DFT results

Compound	Space group	System	Method	Remark	Result
NaFeO2	C2/m, monoclinic	+1% biaxial strain in the (100) plane, other dimensions held	PBE	-	⟨dNN⟩ 2.143 Å; shortest Na–X distance (X in the first shell) 2.405 Å; longest Na–X distance (X = first-shell neighbor) 2.430 Å
ScGe	Cmcm, orthorhombic	+1% biaxial strain in the (100) plane, other dimensions held	PBEsol	-	⟨dNN⟩ 2.693 Å; shortest Sc–X distance (X in the first shell) 2.765 Å; longest Sc–X distance (X = first-shell neighbor) 3.030 Å
ordered ZnSe0.5Te0.5	P-6m2, hexagonal	-	PBE	-	⟨dNN⟩ 2.765 Å; lattice constant a 3.934 Å; c-axis lattice parameter 6.529 Å; Zn-site bond length averaged over the 8 nearest neighbours 2.915 Å
ordered TiS0.5Se1.5	-	two-dimensional structure	LDA	-	⟨dNN⟩ 2.440 Å; geometric thickness (center to center of the outermost atoms) 3.126 Å; lattice constant a 3.392 Å; lattice constant b 5.907 Å; Ti-site bond length averaged over the 6 nearest neighbours 2.479 Å
MnFeAs	P-62m, hexagonal	+1.5% biaxial strain in the (10-10) plane	PBE	doubtful: the result may have an error that comes from the set-up or the analysis	⟨dNN⟩ 2.431 Å
Lu2YAl3O9	Cmmm, orthorhombic	on the lattice of La2YAl3O9	PBE	-	⟨dNN⟩ 2.009 Å; Lu-site bond length averaged over the 12 nearest neighbours 2.663 Å
NaTiNBr	R3m, rhombohedral	+3% biaxial strain in the (0001) plane, other dimensions held	PBEsol	-	⟨dNN⟩ 2.404 Å; shortest N–X distance (X in the first shell) 2.066 Å; longest N–X distance (X = first-shell neighbor) 2.066 Å
ordered Sc0.25In0.25Al0.5N	I-4, tetragonal	+2% biaxial strain in the (001) plane, other dimensions held	PBE	-	⟨dNN⟩ 1.999 Å; shortest In–X distance (X in the first shell) 2.217 Å; longest In–X distance (X = first-shell neighbor) 2.217 Å
TaMoC2	P4/mmm	on the lattice of ZrTaC2	PBEsol	-	⟨dNN⟩ 2.263 Å; Mo-site bond length averaged over the 6 nearest neighbours 2.271 Å
ordered CdS0.5Se0.5	C2/m, monoclinic	+1.5% biaxial strain in the (100) plane, other dimensions held	PBE	-	⟨dNN⟩ 2.683 Å; shortest Cd–X distance (X in the first shell) 2.670 Å; longest Cd–X distance (X = first-shell neighbor) 3.133 Å
Fe2Co3Ni3	P-4m2, tetragonal	+2.25% biaxial strain in the (001) plane, other dimensions held	PBEsol	-	⟨dNN⟩ 2.476 Å; shortest Ni–X distance (X in the first shell) 2.478 Å; longest Ni–X distance (X = first-shell neighbor) 2.533 Å
ordered W0.25Mo0.75STe	Pm, monoclinic	+3% biaxial strain in the (001) plane, other dimensions held	rev-vdW-DF2	-	⟨dNN⟩ 2.541 Å; shortest Mo–X distance (X in the first shell) 2.435 Å; longest Mo–X distance (X = first-shell neighbor) 2.755 Å
LaSb	I4/mmm, tetragonal	on the lattice of NdSb	PBEsol	-	⟨dNN⟩ 3.152 Å; La-site bond length averaged over the 6 nearest neighbours 3.156 Å
LiAlBr4	-	two-dimensional structure, on the lattice of LiAlCl4	PBE	-	⟨dNN⟩ 2.501 Å; geometric thickness (center to center of the outermost atoms) 3.034 Å; Br-site bond length averaged over the 3 nearest neighbours 2.551 Å
SnCdTe2	R-3m, rhombohedral	+3.38% shear strain between [0001] and [11-20]	PBEsol	-	⟨dNN⟩ 2.998 Å; shortest Sn–X distance (X in the first shell) 3.090 Å; longest Sn–X distance (X = first-shell neighbor) 3.147 Å
InAlO3	R3c	on the lattice of GaAlO3	PBE	-	⟨dNN⟩ 1.877 Å; In-site bond length averaged over the 6 nearest neighbours 2.158 Å